{"compound": "TiSiO4", "space_group": "#82", "method": "DFT-PBEsol", "remark": "without LO-TO splitting", "highest optical phonon frequency at Γ [cm^-1]": 1071}